DFT results

## stetindite (CeSiO<sub>4</sub>)
Boltzmann equation in r2SCAN results
average lattice thermal conductivity at room temperature (r2SCAN): 11.15 W m-1 K-1

## trigonal AlLuCO (space group P3m1)
Boltzmann equation in r2SCAN results
average lattice thermal conductivity at room temperature (r2SCAN): 20.1 W m-1 K-1

## Rh2O3 (space group Pbcn), temperature: 300
Boltzmann equation in r2SCAN results
average lattice thermal conductivity at room temperature (r2SCAN): 48.35 W m-1 K-1
lattice contribution to the thermal conductivity along the least conducting axis at room temperature, calculated by solving the BTE with the r²SCAN functional: 43.89 W m-1 K-1
r2SCAN Boltzmann-transport lattice thermal conductivity anisotropy (highest/lowest direction) at room temperature: 1.18
fraction of the phonon thermal conductivity carried by interband tunneling at room temperature (r2SCAN BTE): 1 %

## Cs2TiO3 (space group Cmce), temperature: 300
Boltzmann equation in r2SCAN results
average lattice thermal conductivity at room temperature (r2SCAN): 1.03 W m-1 K-1
lattice contribution to the thermal conductivity along the least conducting axis at room temperature, calculated by solving the BTE with the r²SCAN functional: 0.68 W m-1 K-1
r2SCAN Boltzmann-transport lattice thermal conductivity anisotropy (highest/lowest direction) at room temperature: 2.49
average phonon broadening relative to mode frequency at room temperature from the BTE with the r2SCAN functional: 5.1 %
fraction of the phonon thermal conductivity carried by interband tunneling at room temperature (r2SCAN BTE): 18 %

## half-Heusler NiZrGe, temperature: 300
Boltzmann equation in r2SCAN results
average lattice thermal conductivity at room temperature (r2SCAN): 20.2 W m-1 K-1

## NaZnInTe3 (space group P21), temperature: 300
Boltzmann equation in r2SCAN results
average lattice thermal conductivity at room temperature (r2SCAN): 0.97 W m-1 K-1
lattice contribution to the thermal conductivity along the least conducting axis at room temperature, calculated by solving the BTE with the r²SCAN functional: 0.93 W m-1 K-1
r2SCAN Boltzmann-transport lattice thermal conductivity anisotropy (highest/lowest direction) at room temperature: 1.09
average phonon broadening relative to mode frequency at room temperature from the BTE with the r2SCAN functional: 4.5 %
fraction of the phonon thermal conductivity carried by interband tunneling at room temperature (r2SCAN BTE): 12 %

## trigonal CuTbTe<sub>2</sub> (space group P3m1), temperature: 300
Boltzmann equation in r2SCAN results
average lattice thermal conductivity at room temperature (r2SCAN): 3.42 W m-1 K-1
lattice contribution to the thermal conductivity along the least conducting axis at room temperature, calculated by solving the BTE with the r²SCAN functional: 2.83 W m-1 K-1
r2SCAN Boltzmann-transport lattice thermal conductivity anisotropy (highest/lowest direction) at room temperature: 1.31
average phonon broadening relative to mode frequency at room temperature from the BTE with the r2SCAN functional: 2.1 %
fraction of the phonon thermal conductivity carried by interband tunneling at room temperature (r2SCAN BTE): 2 %

## LiCaGaF6 (space group P-31c)
Boltzmann equation in r2SCAN results
average lattice thermal conductivity at room temperature (r2SCAN): 3.97 W m-1 K-1

## orthorhombic GaKO<sub>2</sub> (space group Pna2<sub>1</sub>), temperature: 300
Boltzmann equation in r2SCAN results
average lattice thermal conductivity at room temperature (r2SCAN): 1.87 W m-1 K-1
lattice contribution to the thermal conductivity along the least conducting axis at room temperature, calculated by solving the BTE with the r²SCAN functional: 1.48 W m-1 K-1
r2SCAN Boltzmann-transport lattice thermal conductivity anisotropy (highest/lowest direction) at room temperature: 1.61
average phonon broadening relative to mode frequency at room temperature from the BTE with the r2SCAN functional: 5.6 %
fraction of the phonon thermal conductivity carried by interband tunneling at room temperature (r2SCAN BTE): 30 %

## GaRhO3 (space group R3m), temperature: 300
Boltzmann equation in r2SCAN results
average lattice thermal conductivity at room temperature (r2SCAN): 64.7 W m-1 K-1
lattice contribution to the thermal conductivity along the least conducting axis at room temperature, calculated by solving the BTE with the r²SCAN functional: 37.36 W m-1 K-1
r2SCAN Boltzmann-transport lattice thermal conductivity anisotropy (highest/lowest direction) at room temperature: 2.10
average phonon broadening relative to mode frequency at room temperature from the BTE with the r2SCAN functional: 0.6 %
fraction of the phonon thermal conductivity carried by interband tunneling at room temperature (r2SCAN BTE): 0.0 %

## Th2N2Te (space group I4/mmm), temperature: 300
Boltzmann equation in r2SCAN results
average lattice thermal conductivity at room temperature (r2SCAN): 10.6 W m-1 K-1

## trigonal TiGa<sub>5</sub>Sm<sub>3</sub>O<sub>14</sub> (space group P3), temperature: 300
Boltzmann equation in r2SCAN results
average lattice thermal conductivity at room temperature (r2SCAN): 1.67 W m-1 K-1
lattice contribution to the thermal conductivity along the least conducting axis at room temperature, calculated by solving the BTE with the r²SCAN functional: 1.36 W m-1 K-1
r2SCAN Boltzmann-transport lattice thermal conductivity anisotropy (highest/lowest direction) at room temperature: 1.68
mean relative phonon linewidth at room temperature (r2SCAN): 3.5 %
fraction of the phonon thermal conductivity carried by interband tunneling at room temperature (r2SCAN BTE): 35 %

## RaSn2P2 (space group P42mc), temperature: 300
Boltzmann equation in r2SCAN results
average lattice thermal conductivity at room temperature (r2SCAN): 0.54 W m-1 K-1

## NaBi2InO6 (space group P3), temperature: 300
Boltzmann equation in r2SCAN results
average lattice thermal conductivity at room temperature (r2SCAN): 2.08 W m-1 K-1
lattice contribution to the thermal conductivity along the least conducting axis at room temperature, calculated by solving the BTE with the r²SCAN functional: 1.85 W m-1 K-1
r2SCAN Boltzmann-transport lattice thermal conductivity anisotropy (highest/lowest direction) at room temperature: 1.19
mean relative phonon linewidth at room temperature (r2SCAN): 4.3 %
fraction of the phonon thermal conductivity carried by interband tunneling at room temperature (r2SCAN BTE): 23 %

## orthorhombic LuSF (space group Pnma), temperature: 300
Boltzmann equation in r2SCAN results
average lattice thermal conductivity at room temperature (r2SCAN): 4.16 W m-1 K-1
lattice contribution to the thermal conductivity along the least conducting axis at room temperature, calculated by solving the BTE with the r²SCAN functional: 2.96 W m-1 K-1
r2SCAN Boltzmann-transport lattice thermal conductivity anisotropy (highest/lowest direction) at room temperature: 1.74
fraction of the phonon thermal conductivity carried by interband tunneling at room temperature (r2SCAN BTE): 5 %

## TiO<sub>2</sub>(H), temperature: 300
Boltzmann equation in r2SCAN results
average lattice thermal conductivity at room temperature (r2SCAN): 5.6 W m-1 K-1
lattice contribution to the thermal conductivity along the least conducting axis at room temperature, calculated by solving the BTE with the r²SCAN functional: 4.00 W m-1 K-1
r2SCAN Boltzmann-transport lattice thermal conductivity anisotropy (highest/lowest direction) at room temperature: 2.20
average phonon broadening relative to mode frequency at room temperature from the BTE with the r2SCAN functional: 4.6 %
fraction of the phonon thermal conductivity carried by interband tunneling at room temperature (r2SCAN BTE): 11 %
experiment: TiO2 (tetragonal): thermal conductivity = 8.3 W/(m K)

## Mg3WO6 (space group R3), temperature: 300
Boltzmann equation in r2SCAN results
average lattice thermal conductivity at room temperature (r2SCAN): 6.9 W m-1 K-1
lattice contribution to the thermal conductivity along the least conducting axis at room temperature, calculated by solving the BTE with the r²SCAN functional: 6.91 W m-1 K-1
r2SCAN Boltzmann-transport lattice thermal conductivity anisotropy (highest/lowest direction) at room temperature: 1.00
average phonon broadening relative to mode frequency at room temperature from the BTE with the r2SCAN functional: 1.8 %
fraction of the phonon thermal conductivity carried by interband tunneling at room temperature (r2SCAN BTE): 6 %

## tetragonal TaBO<sub>4</sub> (space group I4<sub>1</sub>/amd), temperature: 300
Boltzmann equation in r2SCAN results
average lattice thermal conductivity at room temperature (r2SCAN): 45.9 W m-1 K-1

## rhombohedral AlScF<sub>6</sub> (space group R-3), temperature: 300
Boltzmann equation in r2SCAN results
average lattice thermal conductivity at room temperature (r2SCAN): 5.7 W m-1 K-1

## NaHoTiO4 (space group P-421m), temperature: 300
Boltzmann equation in r2SCAN results
average lattice thermal conductivity at room temperature (r2SCAN): 2.45 W m-1 K-1
lattice contribution to the thermal conductivity along the least conducting axis at room temperature, calculated by solving the BTE with the r²SCAN functional: 1.21 W m-1 K-1
r2SCAN Boltzmann-transport lattice thermal conductivity anisotropy (highest/lowest direction) at room temperature: 2.53
mean relative phonon linewidth at room temperature (r2SCAN): 5.4 %
fraction of the phonon thermal conductivity carried by interband tunneling at room temperature (r2SCAN BTE): 28 %

## monoclinic CaThP<sub>2</sub>O<sub>8</sub> (space group Pc), temperature: 300
Boltzmann equation in r2SCAN results
average lattice thermal conductivity at room temperature (r2SCAN): 2.44 W m-1 K-1
lattice contribution to the thermal conductivity along the least conducting axis at room temperature, calculated by solving the BTE with the r²SCAN functional: 1.96 W m-1 K-1
r2SCAN Boltzmann-transport lattice thermal conductivity anisotropy (highest/lowest direction) at room temperature: 1.60
mean relative phonon linewidth at room temperature (r2SCAN): 2.1 %
fraction of the phonon thermal conductivity carried by interband tunneling at room temperature (r2SCAN BTE): 15 %

## orthorhombic TaNd<sub>3</sub>O<sub>7</sub> (space group C222<sub>1</sub>), temperature: 300
Boltzmann equation in r2SCAN results
average lattice thermal conductivity at room temperature (r2SCAN): 2.98 W m-1 K-1
lattice contribution to the thermal conductivity along the least conducting axis at room temperature, calculated by solving the BTE with the r²SCAN functional: 2.08 W m-1 K-1
r2SCAN Boltzmann-transport lattice thermal conductivity anisotropy (highest/lowest direction) at room temperature: 2.02
mean relative phonon linewidth at room temperature (r2SCAN): 3.3 %
fraction of the phonon thermal conductivity carried by interband tunneling at room temperature (r2SCAN BTE): 18 %

## NaBa2IO6 (space group Fm-3m), temperature: 300
Boltzmann equation in r2SCAN results
average lattice thermal conductivity at room temperature (r2SCAN): 4.04 W m-1 K-1

## cubic double perovskite WZnBa<sub>2</sub>O<sub>6</sub>, temperature: 300
Boltzmann equation in r2SCAN results
average lattice thermal conductivity at room temperature (r2SCAN): 4.55 W m-1 K-1